Calculated properties

We ran DD-r2SCAN on nitrogen incorporated on the oxygen sublattice complexed with an oxygen vacancy (N(O)–V(O)) in m-HfO2 (on the O site with 4 Hf neighbours at a mean 2.20 Å and the O site with 3 Hf neighbours at a mean 2.08 Å, net spin 1 μB at charge 0 and 0 μB at charge -1, in a metastable form at charge -1) (remark: the host also self-traps holes; such values missed their lab check) and found that its luminescence band width at 0 K for capture of a hole by the defect with charge -1 is 0.49 eV.
When atomic Cl on the W(110) surface (1.8 Cl atoms/nm², most stable site) is calculated with RPBE on rescaled rev-vdW-DF2 geometries (remark: the same calculation in rev-vdW-DF2 missed its lab check on pure metals), the E_ads(Cl) with μ_Cl = E(HCl, g) − ½ E(H2, g), negative if exothermic is -1.44 eV.
When RhF6 adsorbed on Si-terminated RhSi(011) (MnP type, axes b < a < c) carrying 7.6 preadsorbed Cl per nm² (1.58 nm² cell) is calculated with RPBE//rev-vdW-DF2 (remark: the same calculation in rev-vdW-DF2 missed its lab check on clean surfaces; the layer rearranges into a higher form than its reference, and a lower one may exist; an adsorbed state may be short-lived; it may split as it lands), the adsorption energy E_ads (negative = bound) is -2.49 eV and the weakening of adsorption relative to the clean surface (positive if weaker) is 2.95 eV.
When a Cl atom (bonded to Hf; Cl-Hf 2.37 Å; one of 2 alike) of intact adsorbed HfCl4 on unpassivated Si(111) surface in the 2×2 adatom–rest-atom structure (coverage 0.65 per nm²) is calculated with PBEsol ΔSCF on r2SCAN+rVV10 geometries (remark: not checked against measurements; the real surface's full reconstruction is left out; partly dissociated, with a bond stretched by over 18%; at best metastable, as a reacted form is lower), the Cl 2p3/2 binding energy minus that of Cl bonded to Hf in gaseous HfCl4 is -2.61 eV.
When gaseous TaCl4(hfac)⁺ (doublet, cation of: tetrachloro(hexafluoroacetylacetonato)tantalum) is calculated with ωB97X-D3(BJ), the maximum Hirshfeld spin population ρ_s(Cl) is 0.02 and the summed Hirshfeld spin population over the hfac ligand atoms is 0.97.
We ran optB88-vdW//rev-vdW-DF2 on the surface step HCOOH* + F* → HCOO* + HF* on an Rh(111) slab carrying 9.9 preadsorbed F atoms per nm² (1.01 nm² cell) (remark: the same calculation in rev-vdW-DF2 missed its lab check on clean surfaces' barriers; only an estimate, as no saddle converged) and found that its activation energy relative to the separately adsorbed reactants is 0.57 eV.
We ran rev-vdW-DF2 on the reaction SiOCH(CH3)2* → CH3CH(CH3)O* + Si* on Si/Ti-terminated Ti5Si3(0001) (remark: this method missed its lab check; the program warned about an electronic state) and found that its activation energy (E_a) relative to the adsorbed reactant state is 0.32 eV.
We ran HSE on interstitial C atom in the vicinity of the a-Al2O3/a-InGaZn4O7 interface (5.7 Å into the amorphous InGaZn4O7 from interface 2, bonded to 3 O at charge +4, bonded to 1 In + 2 O at charge +2, Fermi level at the VBM of amorphous InGaZn4O7, against graphite) (remark: one site in one model; not checked against measurements) and found that its defect formation energy in charge state +2 is -2.30 eV.
We ran PBEsol on rescaled r2SCAN geometries on the bound vacancy–chlorine pair in Ti in P6_3/mmc (Cl next to 5 Ti, including the vacancy's formation, Cl taken from HCl with release of H2) (remark: not checked against measurements) and found that its energy of solution ΔE_sol (ZPE not included) is 1.34 eV and its dissolution energy with r2SCAN zero-point correction is 1.34 eV.
We ran TASK on Fe_Ga near the a-Al2O3/a-InGa3Zn2O8 interface (0.4 Å into the amorphous InGa3Zn2O8 from interface 1, at a site bonded to 4 O) (remark: one site in one model; shallow levels aren't counted; includes a wider rearrangement of the stack) and found that its thermodynamically stable charge state with E_F at the valence band maximum of amorphous InGa3Zn2O8 is 3 e and its stable defect charge for the Fermi level at the bottom of the conduction band of amorphous InGa3Zn2O8 is 0.00 e.
We ran rev-vdW-DF2//r2SCAN+rVV10 on the reaction HCl(g) → Cl(surface) + 1/2 H2(g) on Cl/In0.5Ga0.5As(110) with 16.5 Cl atoms nm⁻² adsorbed on the originally clean surface (1.46 nm² cell) (remark: r2SCAN+rVV10 missed its lab check on metals; a rebuilt layer, which a real surface needn't reach; the alloy is an ordered stand-in) and found that its average reaction energy from zero to this coverage is -0.58 eV.
When a Si atom (bonded to 4 O at 1.58 to 1.81 Å; 3.9 Å from the defect's centre; 3.0 Å into the amorphous SiO2 from the interface) at an O vacancy (charge +1; spin moment 1 μB; 4.6 Å into the amorphous SiO2 from the interface) in a stack of heterostructure of SiO2 on 4H-SiC with (1-100) substrate orientation is calculated with PBEsol ΔSCF on HSE06 geometries (remark: atoms' shifts narrowly missed their lab check; one small model of the interface; atoms move off their sites; the frozen core made Si's shifts 12% too large in test molecules), the final-state term of ΔE_B(Si 2p) relative to the same atom in the defect-free model is -0.21 eV.
When the band of the O-H stretch of hydrogen-bonded OH bonded to Si (the lower in wavenumber of 2 such; one mode per cell) at the reacting site before the step O-H* + SiMe3(OMe) → O-SiMe2(OMe)* + CH4 on SiO2 (amorphous, surface OH: 4.1 nm⁻²) (1.5 nm² cell) is calculated with r2SCAN+rVV10 (remark: such values missed their lab check in r2SCAN+rVV10; one small patch, and a learned potential made the glass; rough for a hydrogen-bonded group), the anharmonic wavenumber estimated from a Morse potential is 3273 cm-1.
We ran DD-r2SCAN on cobalt incorporated on the gallium sublattice (Co(Ga)) in β-Ga2O3 in C2/m (on the Ga site with 6 O neighbours at a mean 2.00 Å, net spin 2 μB at charge 0 and 3 μB at charge -1, in a metastable form at charge 0) (remark: a lower electronic state was found; the host also self-traps holes; such values missed their lab check) and found that its luminescence band width at 0 K for capture of a hole by the defect with charge -1 is 0.56 eV.
We ran rev-vdW-DF2 on CH2CHCHC* → CHCHCHC* + H* on the Al-terminated Ni2Al3(10-11) surface (remark: not checked against measurements) and found that its energy change of the surface reaction, each species adsorbed on its own is 0.01 eV.
We ran rev-vdW-DF2 on subsurface O interstitial in Pd(111) (the most weakly bound atom of an adsorbed layer of 10.1 O atoms/nm² (6 per cell), with the others left on the surface, most stable site up to 2.15 Å deep) (remark: this method missed its lab check on pure metals; a host atom moved far off its site; metastable, as a structure with a displaced host atom lies lower) and found that its E_rel with respect to O_ads is 0.01 eV.
When interstitial Br in Ni3Si in Pm-3m (Br takes a site of Si and pushes that atom out, under 1 bar of Br2, if no compound forms) is calculated with r2SCAN+rVV10 on rescaled r2SCAN geometries (remark: not checked against measurements; the small cell strains the interstitial, raising its energy), the log10 of the bromine solubility (atoms per host atom) at 100 °C is -108.4, the log10 of the bromine solubility (atoms per host atom) at 400 °C is -61.7 and the log10 of the bromine solubility (atoms per host atom) at 800 °C is -40.0.
When the band of the antisymmetric Al-F stretch of F bonded to two Al (one mode per cell) on non-crystalline Al2O3 with fluorine at an areal density of 7.2 atoms/nm² (1.1 nm² cell) is calculated with GGA-PBEsol (remark: one small patch, and a learned potential made the glass), the mean length of the bonds involved in the stretch is 1.791 Å.
When the transition state of the gas-phase protolysis TaH3Cp2 + CH3OH → TaH2(CH3O)Cp2 + H2 (singlet path) is calculated with ωB97X-D3(BJ), the interatomic distance R(Ta-H) of the cleaving bond is 2.12 Å, the Ta–H Mayer BO (bond being broken) is 0.40, the interatomic distance R(H-O) of the cleaving bond is 1.34 Å, the H–O Mayer BO (bond being broken) is 0.26, the length of the developing tantalum–oxygen bond is 2.30 Å and the Ta–O Mayer bond order (forming bond) is 0.48.
We ran HISS on interstitial hydrogen near the interface between HfO2 and Si(001) (7.9 Å into the Si from interface 2, the lower (001) face of Si against HfO2, bonded to 2 Si at charge +1, bonded to 1 Si at charge -1) (remark: one site in one model; a metastable level in HSE06; the same calculation in HSE06 missed its lab check) and found that its thermodynamic transition level ε(+1/0) relative to the Si valence band maximum is 1.14 eV.
We ran HISS on magnesium incorporated on the gallium sublattice complexed with a gallium vacancy (Mg(Ga)–V(Ga)) in GaN (net spin 2 μB at charge 0 and 3 μB at charge -1, in a metastable form at charge 0) (remark: may be a broken-symmetry spin state; the spin is unsure; such values missed their lab check) and found that its luminescence band width at 0 K for capture of a hole by the defect with charge -1 is 0.43 eV.
We ran harmonic transition-state theory on optB88-vdW//rev-vdW-DF2 on the dissociation of adsorbed HCHO into adsorbed HCO and H on O-precovered Mo(110) (10.7 O atoms per nm²) (1.12 nm² cell) (remark: the same calculation in rev-vdW-DF2 missed its lab check on clean surfaces' barriers; the layer rearranges into a lower form than its reference; the layer has a lower arrangement that the search missed) and found that its log10 of the backward rate constant in site⁻¹ s⁻¹ at 300 °C and unit coverages is 4.4.
We ran r2SCAN + transition-state theory on H at an interstitial site in a-InGaZnO4 (168-atom sample no. 4) (remark: a learned potential made the glass; not checked against measurements) and found that its ratio of proton to deuteron diffusivity at 300 °C is 1.8.
When gallium incorporated on the aluminum sublattice complexed with yttrium incorporated on the aluminum sublattice (Ga(Al)–Y(Al)) in AlN (charge +1, spin 1/2, about C1 symmetry, nucleus: Al with 4 N at 1.85 to 1.95 Å, 1.95 Å from the atom with the most spin) is calculated with HSE, the ²⁷Al quadrupolar coupling constant is 11.1 MHz, the EFG asymmetry (V_xx − V_yy)/V_zz is 0.41, the spin density integrated over the atom's Voronoi cell is -0.002 electrons, the PAW-sphere s spin population of the atom is -0.002 electrons, the p-orbital spin population in the atom's PAW sphere is -0.005 electrons and the d-projected spin magnetization within the atom's PAW sphere is 0.003 electrons.
We ran HSE on boron incorporated on the silicon sublattice complexed with vanadium incorporated on the silicon sublattice in 4H-SiC (4H polytype, charge -1, spin 1/2, on the hexagonal site of Si and the quasi-cubic site of Si, about C1 symmetry, nucleus: C with 1 B at 1.73 Å, 2 Si at 1.87 to 1.88 Å and 1 V at 1.95 Å, 1.95 Å from the atom with the most spin) and found that its isotropic HFCC for ¹³C is -20.0 MHz, its dipolar part of the ¹³C hyperfine interaction, (A∥ − A_iso)/2 is 1.87 MHz, its spin density integrated over the atom's Voronoi cell is -0.029 electrons, its PAW-sphere s spin population of the atom is -0.004 electrons and its p-orbital spin population in the atom's PAW sphere is -0.025 electrons.
When palladium incorporated on the zirconium sublattice (Pd(Zr)) in monoclinic ZrO2 in P2_1/c (charge +1, spin 1/2, about C1 symmetry, nucleus: Zr with 7 O at 2.05 to 2.36 Å, 2.36 Å from the atom with the most spin) is calculated with HSE (remark: not checked against measurements; a lower, rearranged state exists), the quadrupolar coupling constant of ⁹¹Zr is -43.2 MHz and the EFG asymmetry (V_xx − V_yy)/V_zz is 0.39.
When free-standing monolayer h-BN with a four-atom hole (one N and its three neighbours) whose 6 rim atoms each carry one H, plus one adsorbed Sr atom is calculated with HSE06+rVV10 on r2SCAN+rVV10 geometries (remark: the same calculation in r2SCAN+rVV10 missed its lab check), the E_sheet + E_free atom − E_sheet+atom at the most stable site is 0.29 eV, the energy of the transition state for crossing the sheet, with the free atom as zero is 1.44 eV, the energy at the most stable site relative to an adatom on the pristine sheet is -0.06 eV and the energy relative to an adatom on the pristine sheet at the transition state for passing through is 1.68 eV.
When manganese diffusing by the vacancy mechanism in IrO2 in P4_2/mnm (on Ir's site, paired with a vacancy of Ir) is calculated with PBEsol on r2SCAN geometries (remark: the same calculation in r2SCAN missed its lab check; a saddle isn't fully relaxed; a lower path may be missing), the extrinsic diffusion activation energy (fixed vacancy concentration) is 4.22 eV.
When C solute at the Σ5(210)[001] STGB in fcc Ag (one solute atom per 0.75 nm²) is calculated with r²SCAN (remark: not checked against measurements), the free surface segregation energy E_seg (bulk Ag interstitial reference, most stable site on either fracture surface, exothermic negative) is -0.34 eV.
When diffusion of the Ti self-interstitial along the Σ3 (111)[1-10] symmetric tilt grain boundary in rock-salt TiN is calculated with r²SCAN (remark: not checked against measurements), the barrier height for diffusive migration along [1-10] is 0.99 eV, the barrier height for diffusive migration along [11-2] is 0.99 eV, the excess migration barrier over bulk for the easiest direction is 0.83 eV and the migration barrier in the easiest direction minus the bulk's, plus the segregation energy is -0.83 eV.
We ran r²SCAN on Zr substituting for Al at the (211) twin boundary in θ-CuAl2 (one solute atom per 0.74 nm²) (remark: not checked against measurements) and found that its free-surface minus interface segregation energy per solute atom (Rice-Wang, negative = embrittling), with the most stable site on either fracture surface is 0.31 eV, its areal change in separation energy caused by the solute, for the most favorable site on either fracture surface is 0.07 J/m² and its free-surface segregation energy ΔE_seg^FS in CuAl2, relative to the solute on a substitutional bulk site, for the most stable site on either fracture surface (negative = segregation favored) is -0.08 eV.
When gaseous Ni(CO)2(NMe3) (name: dicarbonyl(trimethylamine)nickel) is calculated with binary-encounter-Bethe (BEB) theory on Hartree-Fock orbitals with an ωB97M-V threshold (remark: not checked against measurements; its ionization threshold is unsure), the electron-impact total ionization cross section (TICS) at 8 eV is 0.147 Å², the electron-impact total ionization cross section (TICS) at 10 eV is 0.501 Å², the electron-impact total ionization cross section (TICS) at 12 eV is 0.896 Å² and the electron-impact total ionization cross section (TICS) at 15 eV is 1.74 Å².